DFT results

| Crystal | Symmetry | System | Functional | Remark | Calculated gap at face [eV] |
|---|---|---|---|---|---|
| K2SrP4O12 | I-4 | (100) surface, ending in O over half a plane of O, P, 3 O, P and O | DFT-r2SCAN | - | 5.04 |
| calcium ruthenium oxide (Ca4RuO6) | R-3c | (01-12)-oriented surface, top layer half a plane of Ca, then O | DFT-r2SCAN | The ionisation energy lies outside the usual range, so it may be wrong | 0.37 |
| (100) double perovskite Ba2MgTeO6 surface | - | top layer half a plane of Ba, then O | DFT-r2SCAN | - | 2.58 |
| Ba3Zr2Se7 | I4/mmm | (101) surface, ending in half a plane of Ba over Se | r2SCAN+rVV10 | - | 0.40 |
| (010) Sr2Co(PO4)2 surface | P21/c | top layer Sr, then O | r2SCAN+U | - | 3.62 |
| (100) ordered SrZr0.5Ti0.5O3 surface | I4/m | top layer O, then O and Sr2ZrTiO2 | DFT-r2SCAN | - | 3.11 |
| (010) CrSn(PO4)2 surface | P21/m | top layer 2 O, then CrSnP2O4 | r2SCAN+U | - | 0.62 |
| TlPbI3 | Cmcm | (001) surface, ending in half a plane of TlI over I | r2SCAN+rVV10 | - | 2.44 |
| PaCl5 | C2/c | (110) surface, ending in Cl over Cl and Cl | r2SCAN+rVV10 | - | 2.65 |
| (110) ordered Hg0.5Cd0.5Te surface | Pmn21 | top layer HgCdTe2, then HgCdTe2 | r2SCAN+rVV10 | - | 0.31 |
| (1110) ordered Cd0.2Zn0.8Se surface | I-4m2 | top layer CdZn4Se5, then CdZn4Se5 | DFT-r2SCAN | - | 1.59 |
| ZnGa2VO6 | C2/c | (11-1) surface, ending in ZnO over Ga | r2SCAN+U | - | 1.38 |
| magnesium niobium sulfide (MgNb2S4) | Pnnm | (100)-oriented surface, top layer half a plane of MgNb2, then 2 S, 2 S, MgNb2 and 2 S | DFT-r2SCAN | - | 0.00 |
| (102) ordered Mg0.5Zn0.5Te surface | I-42d | top layer Te, then Mg2Zn2Te2 | r2SCAN+rVV10 | - | 2.44 |
| (0001) beta-gallium(II) sulfide surface | P63/mmc | top layer S, then Ga | r2SCAN+rVV10 | - | 1.90 |
| (001) C5H4N2O5Pb surface | P21/c | top layer H (out of PbH2O), then H (out of PbH2O), O (out of CO2N), H (out of CHON), CON (out of CHON), C3O, CON (out of CO2N), H, PbHO (out of PbH2O), PbHO (out of PbH2O) and H | r2SCAN+rVV10 | - | 3.03 |
| copper indium oxide (Cu2In2O5) | Pna21 | (100)-oriented surface, top layer half a plane of O, then Cu, In, half a plane of O, O, 2 O, In, Cu, Cu, In, 2 O, O, 2 O, In, Cu, Cu, In, 2 O and O | DFT-r2SCAN | - | 0.81 |
| Pr(SO4)Cl | P21/c | (100) surface, ending in half a plane of O over SO | DFT-r2SCAN | 4f levels left out | 5.19 |
| copper(I) oxide (Cu2O) | I41/amd | (001)-oriented surface, top layer Cu, then O | DFT-r2SCAN | - | 0.36 |
| Y3CuSnS7 | P63 | (11-20) surface, ending in half a plane of Cu2Sn2S2 over YS2 | DFT-r2SCAN | - | 1.42 |
| BaBiO(BO3) | Pnma | (101) surface, ending in 2 O over O | DFT-r2SCAN | - | 3.85 |
| (241) ordered Mg0.75Zn0.25O surface | Cmmm | top layer Mg3ZnO4, then Mg3ZnO4 | DFT-r2SCAN | - | 2.05 |
| (02-21) RhTe6Br3 surface | R-3c | top layer 2 Te, then Te | r2SCAN+rVV10 | - | 0.84 |
| silver metaphosphate (AgPO3) | P21/c | (001)-oriented surface, top layer Ag, then O | DFT-r2SCAN | - | 2.34 |